Computed values

DD-r2SCANH predicts that Sm4(HO2)(SeO4)4(OH)3 (space group P1) (remark: 4f levels left out) has a calculated energy gap of 6.45 eV.

HSE06 hybrid DFT gives γ-CuI (space group #216) a calculated energy gap of 2.67 eV. Experimentally, it has a band gap of 3.1 eV (γ, direct).

r2SCAN meta-GGA gives NiIr (space group #141) a calculated energy gap of 0.00 eV.

HSE06 hybrid DFT gives Ba2HfSnO6 (space group #225) a calculated energy gap of 5.91 eV.

HSE06 hybrid DFT gives CoAlO2(OH)2 (space group #6) a calculated energy gap of 4.51 eV.

HSE06 hybrid DFT gives Rb4Ba4TiNb2WO15(O2) (space group #1) a calculated energy gap of 4.88 eV.

HSE06 hybrid DFT gives NiOs15As32 (space group #12) a calculated energy gap of 1.16 eV.

r2SCAN+rVV10 predicts that LiGdHg7Zn7Se8S8 (space group Cm) has a calculated energy gap of 0.73 eV.

evGW0 predicts that Zn4Be3H4Te5 (space group #1) has a calculated energy gap of 3.33 eV.

HSE06 hybrid DFT gives Ba6Ti3Te2O18 (space group #71) a calculated energy gap of 3.33 eV.

HSE06 hybrid DFT gives Ca3MgS4 (space group R-3m) a calculated energy gap of 3.48 eV.

HSE06 hybrid DFT predicts that PbTiSnO6 (space group #2) has a calculated energy gap of 3.08 eV.

r2SCAN meta-GGA predicts that Ba2VS4 (space group #62) has a calculated energy gap of 0.00 eV.

r2SCANh predicts that LaSmO3 (space group #164) (remark: 4f levels left out) has a calculated energy gap of 5.17 eV.

G0W0 with spin-orbit coupling predicts that Al5O6(AsO4) (space group #1) has a calculated energy gap of 6.91 eV.

GW (G0W0 from r2SCAN) gives 9R-SiC (start: r²SCAN) a calculated energy gap of 3.56 eV. Experimentally, SiC (α (mainly 6H), P63mc) has a band gap of 2.86 eV (298 K).

HSE06 hybrid DFT predicts that Ba2BiRhO5 (space group #63) has a calculated energy gap of 1.03 eV.

r2SCAN meta-GGA gives Ni5AlSiTe2 (space group #107) a calculated energy gap of 0.00 eV.

HSE06 hybrid DFT predicts that HfP2S6 (space group R3) has a calculated energy gap of 2.92 eV.

r2SCAN meta-GGA predicts that KTi4O6 (space group #11) has a calculated energy gap of 0.00 eV.

DD-RSH-CAM with spin-orbit coupling gives K5Bi4InSe2S8 (space group #166) a calculated energy gap of 1.70 eV.

G0W0 with spin-orbit coupling predicts that CdGeO3 ilmenite has a calculated energy gap of 3.74 eV.

HSE06 hybrid DFT predicts that Ga2GeTe2 (space group #156) has a calculated energy gap of 0.96 eV.

r2SCAN meta-GGA predicts that CaMgMo6Se8 (space group #2) has a calculated energy gap of 1.22 eV.

DD-r2SCANH with spin-orbit coupling gives Ca3Th3F16 (space group P321) a calculated energy gap of 3.77 eV.

HSE06 hybrid DFT gives In2SbSe2 (space group #166) a calculated energy gap of 0.57 eV.

r2SCAN meta-GGA predicts that Be2SnSiAs4 (space group #82) has a calculated energy gap of 0.95 eV.

HSE06 hybrid DFT predicts that In3As5O12 (space group #217) has a calculated energy gap of 3.71 eV.

HSE06 hybrid DFT gives InGaSb2 (space group I-42d) a calculated energy gap of 0.58 eV. In the lab, Ga0.5In0.5Sb (alloy, F-43m) shows a band gap of 0.43 eV.

r2SCANh gives K16N15ClO16F32 (space group #8) a calculated energy gap of 3.25 eV.

DD-r2SCANH with spin-orbit coupling gives YBi2ScO8 (space group #15) a calculated energy gap of 2.92 eV.

r2SCAN meta-GGA predicts that Ti35N36 (space group #156) has a calculated energy gap of 0.00 eV.